* uncovered (110) surface of TiO2 with the rutile structure, ordered monolayer of the carboxylic acid C12H24O3 (R-COOH → RCOO* + H*, R = 11-hydroxyundecyl, H* on a surface anion), coverage 5.23 molecules nm⁻², 2 per surface cell: optB88-vdW on rev-vdW-DF2 geometries (remark: not checked against measurements; sensitive to the slab's thickness; not every molecule is bonded to the surface; protons moved, so the layer isn't quite the equation's product) reaction energy per molecule (from the uncoated surface and the gas, negative if favourable) -2.84 eV
* bare Cu(100) substrate, ordered monolayer of the phosphonic acid C12H24F3O3P (R-PO(OH)2 → RPO3H* + ½ H2, R = 12,12,12-trifluorododecyl), coverage 4.51 molecules nm⁻², 2 per surface cell: BEEF-vdW on rev-vdW-DF2 geometries (remark: not checked against measurements) reaction energy per molecule (from the uncoated surface and the gas, negative if favourable) -2.01 eV, work function of the uncoated surface 4.73 eV
* uncoated wurtzite-phase ZnO (10-10), ordered monolayer of the amine C8H19N (R-NH2 → RNH2*, R = octyl), coverage 4.47 molecules nm⁻², 3 per surface cell: BEEF-vdW on rev-vdW-DF2 geometries (remark: not checked against measurements) reaction energy per molecule (from the uncoated surface and the gas, negative if favourable) -1.43 eV
* bare Ta(110) substrate, ordered monolayer of the carboxylic acid C12H25NO2 (R-COOH → RCOO* + ½ H2, R = 11-aminoundecyl), coverage 4.35 molecules nm⁻², 1 per surface cell: r2SCAN+rVV10 on rev-vdW-DF2 geometries (remark: not checked against measurements; a carboxylate has bent over, and binds through its carbon too) reaction energy per molecule (from the uncoated surface and the gas, negative if favourable) -4.66 eV
* bare Ir(111) substrate, ordered monolayer of the carboxylic acid C12H25NO2 (R-COOH → RCOO* + ½ H2, R = 11-aminoundecyl), coverage 5.24 molecules nm⁻², 1 per surface cell: BEEF-vdW on rev-vdW-DF2 geometries (remark: not checked against measurements; a thicker slab probably binds a little more strongly) reaction energy per molecule (from the uncoated surface and the gas, negative if favourable) -1.00 eV
* adsorbate-free β-phase Ga2O3(010), ordered monolayer of the sulfonic acid C6H6O3S (R-SO3H → RSO3* + H*, R = phenyl, H* on a surface anion), coverage 1.46 molecules nm⁻², 1 per surface cell: BEEF-vdW on rev-vdW-DF2 geometries (remark: not checked against measurements; the uncoated surface has a lower, rebuilt form) reaction energy per molecule (from the uncoated surface and the gas, negative if favourable) -3.25 eV
* bare AlN(10-10) surface, ordered monolayer of the thiol C7H8S (R-SH → RS* + H*, R = benzyl, H* on a surface anion), coverage 3.24 molecules nm⁻², 1 per surface cell: BEEF-vdW on rev-vdW-DF2 geometries (remark: not checked against measurements) reaction energy per molecule (from the uncoated surface and the gas, negative if favourable) -3.14 eV
* hydroxylated rutile SnO2(110), with 4.7 terminal OH and 4.7 bridging OH per nm², ordered monolayer of the aminosilane C14H16F17NSi (O-H* + R-SiMe2(NMe2) → O-SiMe2R* + HNMe2, R = 1H,1H,2H,2H-perfluorodecyl), 3.11 molecules per nm², 2 per cell: r2SCAN+rVV10 on rev-vdW-DF2 geometries (remark: not checked against measurements; sensitive to the slab's thickness) reaction energy per molecule (from the uncoated surface and the gas, negative if favourable) -1.08 eV